Computed values

Within PBEsol on HSE06 geometries, the La–N complex (LaZr–NO) in monoclinic zirconia (charge +3, spin 1/2, on the O site with 3 Zr at a mean 2.09 Å, about C1 symmetry, nucleus: Zr with 7 O at 2.02 to 2.30 Å and 1 N at 2.58 Å, 2.58 Å from the atom with the most spin) (remark: the isotropic part is numerically unsure by about 3 MHz; the isotropic part lacks core polarization) is found to have an isotropic ⁹¹Zr hyperfine coupling a of -15.2 MHz.
Within r2SCAN on HSE06 geometries, the Al–Ga complex (AlHf–GaHf) in ordered Hf0.5Zr0.5O2 [Pc] (polar orthorhombic phase, Hf and Zr in alternate (001) planes, charge -1, spin 1/2, about C1 symmetry, nucleus: Zr with 7 O at 2.05 to 2.34 Å, 3.5 Å from the atom with the most spin) (remark: this charge is never the stable one; the isotropic part is numerically unsure by about 3 MHz; the isotropic part lacks core polarization; in a test radical the isotropic part was over 25% off the all-electron value) is found to have an isotropic ⁹¹Zr hyperfine coupling a of 3.24 MHz.